DFT results

We ran DFT (PBEsol) on the band of the antisymmetric C-H stretch of CH3 bonded to C (4 modes per cell) at the reacting site after the step O-H* + SiMe3(NEt2) → O-SiMe2(NEt2)* + CH4 on α-cristobalite SiO$_2$(101) with a single-silanol density of 4.9 nm⁻² (1.6 nm² cell) (remark: such values missed their lab check in r2SCAN+rVV10; the product may have lower forms) and found that its intensity-weighted mean harmonic frequency is 3033 1/cm.